Within DD-r2SCAN, a Co_Ti center in rutile titania (P42/mnm, tetragonal) (net spin 2 μB at charge +1 and 1 μB at charge 0) (remark: one charge is never the lowest (negative U); the same atoms are lower as another defect; depends on the cell's size; the host also self-traps holes; from an extrapolated curve; such barriers missed their lab check, and real ones can be far lower) is found to have a classical barrier for hole capture at charge state 0 (configuration-coordinate diagram) of 0.10 eV and a ΔEb for h⁺ capture (Marcus), initial charge state 0 of 0.09 eV.
the aqueous equilibrium [Bi(HSO4)(H2O)7]²⁺ ⇌ [Bi(SO4)(H2O)6]⁺ + H2O + H⁺ (ligand, in any protonation state: sulfate) was studied in PBE0-D3(BJ)/SMD//B3LYP-D4 with 12 explicit outer waters (remark: the same calculation in ωB97M-V/SMD missed its lab check; the method's mean absolute error on like measurements is 2.2 log units), where its acid dissociation constant (pKa) at 25 °C equals -6.9.
A nearest-neighbor Al_Hf–Nb_Hf pair in monoclinic hafnium dioxide (P21/c, monoclinic) (charge -1, spin 1/2, about C1 symmetry, nucleus: O with 1 Al at 2.10 Å, 2 Hf at 2.15 to 2.35 Å and 1 Nb at 2.24 Å, 2.24 Å from the atom with the most spin) was studied in r2SCAN on HSE06 geometries (remark: in a test radical the isotropic part was over 25% off the all-electron value), where its Fermi contact hyperfine coupling a_iso of ¹⁷O equals -2.82 MHz and its anisotropic ¹⁷O hyperfine coupling constant b (A∥ = a + 2b) equals -3.01 MHz.
the reaction Al(CH3)2Cl* → Al(CH3)2* + Cl* on Al-terminated γ-TiAl(110) precovered with 17.5 Al per nm² (1.37 nm² cell) was studied in rev-vdW-DF2 (remark: this method missed its lab check on clean surfaces' barriers; an adsorbed state may be short-lived), where its activation energy (Ea) relative to the adsorbed reactant state equals 0.32 eV.
Within LDA, rock-salt MgO with 2 Sc for Mg and 2 N for O in 16 formula units (lowest arrangement found, stress-free, space group Fmmm, pseudocubic axes a ≤ b ≤ c, single domain at 0 K and fixed strain) (remark: the same calculation in r2SCAN+rVV10 missed its lab check; r2SCAN+rVV10 misses the rise in permittivity seen in real (Be,Mg)O films) is found to have an average static permittivity ⟨εs⟩ of 11.9, a static k-value in the a direction of 11.3, a b-axis static k value of 12.2 and a c-axis static κ of 12.2.
o-Hf0.5Zr0.5O2 (Pca2₁, polar) with 3.12% of O sites vacant and uncompensated (clamped to the polar phase's (111) plane at 0% biaxial strain, in its own lowest orientation, one quasi-random Hf16Zr16O62 cell) was studied in HSE06 on r2SCAN+rVV10 geometries (remark: not checked against measurements), where its ΔE relative to the polar Pca2_1 film equals 0.0 meV per formula unit.
Within r2SCAN+rVV10//rev-vdW-DF2, the surface dissociation step SiClF2* + * → SiClF* + F* on Co/Si-terminated CoSi2(110) (remark: not checked against measurements) is found to have a ΔrE for separately adsorbed species of 0.29 eV.
Within HSE06, a nearest-neighbor Al_Si–Cl_C pair in 4H-silicon carbide (4H polytype, charge +1, spin 1/2, on the hexagonal site of C and the hexagonal site of Si, about Cs symmetry, nucleus: Si with 4 C at 1.89 to 1.91 Å and 1 Si at 2.64 Å, 2.64 Å from the atom with the most spin) is found to have an atomic spin population (Voronoi partitioning) of 0.053 electrons, a site-projected net spin of p character (PAW sphere) of 0.001 electrons and a d-projected spin magnetization within the atom's PAW sphere of 0.014 electrons.
An O atom (bonded to 3 In; 3.97 Å from the defect) at an O vacancy holding one H (charge +1; as H on metal; the missing O was bonded to 3 In; nearest metals In at 1.7 Å, In at 2.0 Å, In at 3.3 Å, Zn at 3.5 Å and In at 3.6 Å) in amorphous indium zinc oxide with an atomic In:Zn ratio of 2:1 was studied in r²SCAN (remark: such values missed their lab check; a learned potential made the glass; includes a lasting rearrangement of the glass), where its ¹⁷O quadrupolar coupling constant C_Q equals 5.07 MHz and its asymmetry parameter η of the electric field gradient tensor equals 0.36.
Within rev-vdW-DF2, the band of the bend of OH bonded to Al (mixed with the Al-O stretch of OH bonded to Al; one mode per cell) at the reacting site after the step O-H* + Hf(NMe2)4 → O-Hf(NMe2)3* + HNMe2 on (OH + H)/AlN(10-10) at full coverage (one OH atop each surface Al, one H atop each surface N) (0.9 nm² cell) (remark: the product may have lower forms) is found to have a harm. freq. of 688 cm⁻¹.
Within rev-vdW-DF2, acac elimination, SiI2OC(CH3)(CHC(CH3)(O))* → acac* + SiI2*, on Ni/Si-terminated NiSi(010) (b < a < c axis convention) (acac: acetylacetonate) (remark: the saddle has no imaginary mode on a rigid slab; the barrier may be too low, as DFT didn't follow the whole path) is found to have a transition-state O–Si bond length for the bond being broken of 2.56 Å, a net Bader charge of the adsorbate at the transition state of -1.70 e and a ZPE difference between transition state and initial state of -0.05 eV.
Cu on Mo's site in Mo3Si (Pm-3n) (rich limits set by the pure elements or spontaneous vacancies, ignoring other compounds) was studied in RPBE on r2SCAN geometries (remark: not checked against measurements), where its Cu impurity formation energy in the Mo-rich limit, referenced to bulk Cu equals 1.83 eV and its Cu impurity formation energy in the Si-rich limit, referenced to bulk Cu equals 1.42 eV.
Within r²SCAN, a nearest-neighbor Si_Ga–V_In pair in IGZO (InGaZnO4) (P2/m, monoclinic) (with its cations ordered, on the In site with 6 O neighbours at a mean 2.19 Å, net spin 2 μB at charge +2 and 1 μB at charge +1) (remark: the same atoms are lower as another defect; one vibration describes it poorly; from an extrapolated curve; such barriers missed their lab check, and real ones can be far lower) is found to have an Eb (Marcus), electron capture, q = +2 of 0.03 eV, a classical barrier for hole capture at charge state +1 (configuration-coordinate diagram) of 0.34 eV and a ΔEb for h⁺ capture (Marcus), initial charge state +1 of 0.25 eV.
Within r²SCAN, an In atom (bonded to 5 O; to 6 O without the defect; 3.47 Å from the defect) at interstitial H (charge +1; as a hydroxyl; nearest metals Ga at 2.4 Å, In at 2.6 Å, Zn at 2.9 Å, In at 3.1 Å and In at 3.2 Å) in amorphous InGaZnO_x (In/Ga/Zn molar ratio 5/1/6) (remark: not checked against measurements; a learned potential made the glass; without the cell's charged background, about 0.2 eV higher per unit of positive charge; with the core hole its sign may differ) is found to have an initial-state In 1s binding energy relative to the average for indium in the defect-free film of -0.04 eV and an initial-state In 1s core-level binding energy shift relative to the same atom in the defect-free structure of -0.19 eV.
Within rev-vdW-DF2, an ordered monolayer of the carboxylic acid C3H6O2 (R-COOH → RCOO* + ½ H2, R = ethyl) on unfunctionalized RuAl(110) (3.99 molecules per nm², 1 per cell) (remark: this kind of calculation missed its lab check; r2SCAN+rVV10's magnetism here may be an artefact) is found to have a height of the monolayer's topmost atom above that of the uncoated surface, excluding hydrogen atoms of 4.8 Å.
Within PBEsol ΔSCF on r2SCAN+rVV10 geometries, a surface O atom (bonded to Zn, and to W of the adsorbate; 2.0 Å above the adsorbate-free surface's top heavy atom) beside the adsorbed product of the step WF5* → WF4* + F* (earlier: WF6 dissociates at its bond to F) on clean (10-10) surface of wurtzite ZnO (coverage 0.75 per nm²) (remark: its lab check passed, but had no case like this; the product may have lower forms; less sure, as electrons probably drifted into a level that the hole pulls down) is found to have an O 1s core-level binding energy (CLBE, from the surface's pre-adsorption vacuum level, aligned to one measured peak) of 536.83 eV and an O 1s BE shift from the substrate signal of 1.21 eV.